First-principles data

DFT (r2SCAN) predicts that TiHf2NbO8 [Cm] ([001] axis strained by +2.4%, remaining dimensions unchanged) has a strain-induced change in total energy of 7.427 meV/atom and a σ_uniaxial (tensile > 0) of 7.693 GPa. DFT (PBEsol) predicts that Zr3IrCoNiAl3 [P-6] (+2.4% biaxial strain in the (0001) plane) (remark: doubtful) has a strain-induced change in total energy of 8.425 meV/atom. Stillinger-Weber (force field) predicts that Cd2ZnS2Te [P3m1] ([1-100] axis strained by +1.5%, remaining dimensions unchanged) has a strain-induced change in total energy of 2.084 meV/atom and a σ_uniaxial (tensile > 0) of 1.690 GPa. rMS-RPBEl predicts that CaPdBN [P4/nmm] (ε_biax = +1% in the (110) plane) (remark: doubtful) has a strain-induced change in total energy of 2.261 meV/atom.